SiH(N(CH3)2)3(g) + SiH2Cl2(g) → SiCl(N(CH3)2)3(g) + SiH3Cl(g) | ωB97X-D3(BJ) | length of the newly formed Si–Cl bond in the first product 2.09 Å | MBO(Si–Cl) for the new bond in the first product 1.10 | Hirshfeld charge of Si in the first product 0.44 e | Si-H distance (new bond, second product) 1.48 Å | Mayer bond order of the second product's new silicon–hydrogen bond 0.95 | q_Hirshfeld(Si) in product 2 0.34 e
hydrogen-terminated germanium (111) with one Ge-H bond per top-layer atom, etch step (*Ge)SiCl3 + H2O(g) → *GeH + SiCl3(OH)(g) (H2O breaking the last Si-Ge back bond), cell area 1.25 nm² | r2SCAN+rVV10 | transition-state shift in the cell's outward dipole moment, referenced to the surface before the step 0.43 e Å | TS Hirshfeld charge (reacting Ge atom) -0.08 e | TS Hirshfeld charge (reacting Si atom) 0.39 e | TS Hirshfeld charge (reacting O atom) -0.13 e | TS Hirshfeld charge (reacting H atom) 0.09 e | shift in the out-of-plane dipole per cell relative to the pre-step surface (positive toward vacuum, after reaction and loss of any volatile product) 0.19 e Å
cubic Cd1 Te1 in F-43m, (111) biaxial tension, equal in-plane strains, zero out-of-plane normal stress | DFT-r2SCAN (remark: past the first instability in r2SCAN) | average biaxial true stress at 16% equibiaxial strain 6.51 GPa | average biaxial true stress at 18% equibiaxial strain 6.66 GPa | average biaxial true stress at 20% equibiaxial strain 6.71 GPa | average biaxial true stress at 22% equibiaxial strain 6.68 GPa | average biaxial true stress at 24% equibiaxial strain 6.58 GPa | average biaxial true stress at 26% equibiaxial strain 6.44 GPa
free h-BN monolayer in vacuum, recoil ejection of B from the surface, outermost B atom with 3 B-N bonds to the surface, recoil along the outward surface normal, 4.06 nm² cell, 0 K | r2SCAN molecular dynamics (remark: from the kinematics of one elastic head-on hit from behind, so not a sputtering threshold) | He ion energy required to give the threshold recoil in a head-on elastic collision 25.0 eV | Ne ion energy required to give the threshold recoil in a head-on elastic collision 21.7 eV | Ar ion energy required to give the threshold recoil in a head-on elastic collision 29.4 eV | Kr ion energy required to give the threshold recoil in a head-on elastic collision 48.7 eV | Xe ion energy required to give the threshold recoil in a head-on elastic collision 70.2 eV | incident e⁻ energy at the onset of ejection by direct momentum transfer 89.4 keV
RhAl (CsCl prototype), Σ3 (112)[1-10] symmetric tilt grain boundary, Ni on Al site, solute coverage of one atom per 0.87 nm² | RPBE (remark: not checked against measurements) | minimum segregation energy over all sites, relative to a substitutional site in bulk RhAl (negative if bound) -0.24 eV
the reaction SiH2Cl2* → SiH2Cl* + Cl* on Si-terminated tetragonal WSi2(112) precovered with 18.5 W per nm², 1.24 nm² cell | harmonic transition-state theory on rev-vdW-DF2 (remark: this method missed its lab check on clean surfaces' barriers; the layer is metastable; only an estimate, as no saddle converged; further bonds break past the saddle) | log10 of the reaction probability per gas-surface collision at 300 °C 0.0
orthorhombic Si2 Zr1 in Cmcm, interstitial Ar diffusion, at the rate-limiting saddle point for three-dimensional migration, Ar adjacent to 3 Zr and 7 Si, host Si shifted off the lattice sites, while at equilibrium Ar replaces one Si and pushes it out | DFT-r2SCAN | shortest Ar-Zr interatomic distance 2.47 Å | shortest Ar-Si interatomic distance 2.53 Å | off-centre distance of argon from the closest ideal silicon site (vacated) 1.50 Å
a-CaMgSi2O6, reaction Mg-O + HF → Mg-F + H-O of one molecule with one Mg-O bond, at a representative 2.14 Å Mg–O bond, with the attacked Mg coordinated by 4 O, and the leaving O by 1 Si and 3 Mg at 88°, 116° and 133° to that bond | r2SCAN+rVV10 (remark: a learned potential made the glass; the molecule falls apart with no barrier) | theoretical supercell band gap at Γ in the product state 4.64 eV
intermediate in the aqueous oxidation of the Si-H bond of Si(OH)-H on an edge of a ten-atom cage cut from silicon and capped with H, as on a (100) face (a cluster model of silicon) by H2O2 with HF, 3 further explicit waters, etchant at 1 mol/L, its parts already together, multistep oxidation; at this point: adduct | ωB97M-V/SMD//B3LYP-D4 | Wiberg bond order (WBO) of the silicon–hydrogen bond to the leaving group 0.89 | IAO partial charge of the central Si 0.74 e | intrinsic atomic orbital (IAO) charge of the departing hydrogen -0.16 e
ZrO2(-111) (monoclinic, fluorinated surface, 18.0 F/nm²), reaction Zr* + 4 F* + CH3CN(g) → Zr vacancy + ZrF4(CH3CN)(g) at a top Zr atom (originally bonded to 6 F; already out on the surface, 6.4 Å from its lattice site), surface: rebuilt, cell area: 1.33 nm² | ωB97M-V//r2SCAN+rVV10 (remark: not checked against measurements; the surface has many rebuilt forms, and lower ones may exist; the surface is metastable, as it has a lower form) | overall reaction energy per removed atom 1.74 eV
diamond (C), substitutional W atom (W(C)), net charge: -1, unpaired electrons: 1, free-carrier scattering omitted | r2SCAN + T-matrix and Boltzmann transport (remark: this method missed its lab check on dopants that give free carriers; leaves out scattering by the defect's spin or reorientation; rough, as its electronic state depends on the k-points; the force constants are rough) | lattice heat conductivity for 1 × 10¹⁷ defects per cubic centimetre at room temperature 2310 W/m·K | κph (T = 300 K, n_def = 1 × 10¹⁸ cm⁻³) 2110 W/m·K | lattice thermal conductivity (LTC) with 1 × 10^19 defects/cm^3 at room temperature 1300 W/m·K | phononic thermal conductivity at room temperature with 1 × 10²⁰ defects per cubic centimeter 372 W/m·K
lanthanum-doped Hf0.75Zr0.25O2 in the polar Pca2_1 phase, La on 12.5% of cation sites with compensating V_O on 3.12% of O sites, stress-free cell, one SQS of composition Hf21Zr7La4O62, uniform +P to -P reversal, polar ↔ spacer layers | DFT (LDA) (remark: the same calculation in r2SCAN+rVV10 missed its lab check; real films switch at far lower fields) | forward-switching intrinsic Ec, from the steepest gradient of the energy–polarization path 29.0 MV/cm | intrinsic Ec from the steepest slope of the path (backward) 3.5 MV/cm